DFT results

According to HSE06+D3(BJ), a neutral vacant silicon site (Va_Si) in SnSi₄C₅ (#82) (supercell size: 30 atoms) has a computed highest occupied to lowest unoccupied eigenvalue gap of 1.152 eV, a total spin magnetic moment of the cell of 2 Bohr magnetons and a maximum site-projected spin moment of 0.390 Bohr magnetons. At the DFT (LDA) level, a neutral Se interstitial in In4Se3S (P3m1) (32-atom cell) shows a computed highest occupied to lowest unoccupied eigenvalue gap of 0.156 eV. At the HSE03 level, substitutional tantalum on the molybdenum site (Ta_Mo) (site 2 of 2) in WMoS₂Se₂ (#6) (sublattice concentration 1/4) shows a computed highest occupied to lowest unoccupied eigenvalue gap of 0.000 eV. At the DFT (r2SCAN) level, a neutral vacant niobium site (Va_Nb) in Ta₃NbN₄ (#35) (supercell size: 32 atoms) shows a computed highest occupied to lowest unoccupied eigenvalue gap of 0.000 eV. At the GFN1-xTB (tight binding) level, aluminum on a lattice site (Al_Ge) in Ge (#164) (sublattice concentration 1/36) shows a computed highest occupied to lowest unoccupied eigenvalue gap of 0.000 eV. According to optB88-vdW, substitutional antimony on the germanium site (Sb_Ge) (site 3 of 5) in Ge₇Si (#12) (with 7.14% antimony) has a computed highest occupied to lowest unoccupied eigenvalue gap of 0.000 eV. At the PW91 level, a neutral Se vacancy (site 3 of 3) in Pb2Sn4S3Se3 (Pm) (24-atom cell) shows a computed highest occupied to lowest unoccupied eigenvalue gap of 0.000 eV. According to PBE+D3(BJ), substitutional selenium on the arsenic site (Se_As) in InAlAsBi (#160) (sublattice concentration 1/7) has a computed highest occupied to lowest unoccupied eigenvalue gap of 0.000 eV. At the HSEsol level, substitutional ruthenium on the tantalum site (Ru_Ta) in TaNbO₅ (#26) (sublattice concentration 1/4) shows a computed highest occupied to lowest unoccupied eigenvalue gap of 1.786 eV, a total spin magnetic moment of the cell of 1 Bohr magnetons and a maximum site-projected spin moment of 0.645 Bohr magnetons. According to PBEsol0, neutral interstitial tin (Snᵢ) in SnSiGe₂ (#115) (supercell size: 32 atoms) has a computed highest occupied to lowest unoccupied eigenvalue gap of 0.176 eV. According to HSE06@PBE, substitutional phosphorus on the oxygen site (P_O) in stishovite (SiO₂) (sublattice concentration 1/16) has a computed highest occupied to lowest unoccupied eigenvalue gap of 2.161 eV, a total spin magnetic moment of the cell of 1 Bohr magnetons and a maximum site-projected spin moment of 0.344 Bohr magnetons. At the DFT-PBEsol level, Ge₂Sb₂Te₅ (#8) shows a computed highest occupied to lowest unoccupied eigenvalue gap of 0.000 eV. According to DFT (LDA), substitutional calcium on the sodium site (Ca_Na) in NaMo₃Se₃ (#176) (sublattice concentration 1/4) has a computed highest occupied to lowest unoccupied eigenvalue gap of 0.000 eV. According to DFT (LDA), RuNiSi₂ (#4) has a computed highest occupied to lowest unoccupied eigenvalue gap of 0.000 eV. According to mBJ, a neutral palladium-on-selenium antisite defect (Pd_Se) in PdSeS (#14) (supercell size: 24 atoms) has a computed highest occupied to lowest unoccupied eigenvalue gap of 0.156 eV. At the PW91 level, substitutional tellurium on the selenium site (Te_Se) (site 5 of 5) in Cd₄Hg₂SSe₅ (#156) (sublattice concentration 1/15) shows a computed highest occupied to lowest unoccupied eigenvalue gap of 0.000 eV. According to DFT-PBEsol, a sheet of HfSTe (at an in-plane biaxial strain of +2%) has a computed highest occupied to lowest unoccupied eigenvalue gap of 0.150 eV. At the mBJ level, substitutional carbon on the nitrogen site (C_N) in willemite-II Si₃N₄ (sublattice concentration 1/16) shows a computed highest occupied to lowest unoccupied eigenvalue gap of 2.488 eV. At the DFT-PBEsol level, substitutional magnesium on the indium site (Mg_In) (site 2 of 5) in In₅GaN₆ (#156) (sublattice concentration 1/15) shows a computed highest occupied to lowest unoccupied eigenvalue gap of 0.000 eV. According to DFT (r2SCAN), a neutral vacant arsenic site (Va_As) (site 2 of 3) in Ga₅As₃Sb₂ (#8) (supercell size: 30 atoms) has a computed highest occupied to lowest unoccupied eigenvalue gap of 0.000 eV. According to DFT-PBE, substitutional germanium on the aluminum site (Ge_Al) in In₂AlAsSb₂ (#44) (doped at 1 in 5, biaxially strained by -4.5% in the (001) plane (tetragonal {001})) has a computed highest occupied to lowest unoccupied eigenvalue gap of 0.000 eV. According to DFT-PBE, MoSTe (#164) (ε_biaxial = +3%, strain plane (0001) in the ordered-cell basis) has a computed highest occupied to lowest unoccupied eigenvalue gap of 0.049 eV. At the DFT-PBEsol level, substitutional oxygen on the nitrogen site (O_N) in Al₃NP₂ (#21) (sublattice concentration 1/4) shows a computed highest occupied to lowest unoccupied eigenvalue gap of 0.000 eV. According to MS2, a neutral Li interstitial in CuAu-ordered InGaSb2 (P-4m2) (32-atom cell) has a computed highest occupied to lowest unoccupied eigenvalue gap of 0.000 eV.